| formula | space group | case | method | density of states within about 0.4 eV of the Fermi energy [states/eV per atom] |
|---|---|---|---|---|
| SrAlSi | P6̄m2, hexagonal | neutral Sr vacancy (V(Sr)), 24-atom simulation cell | DFT-PBE | 0.359 |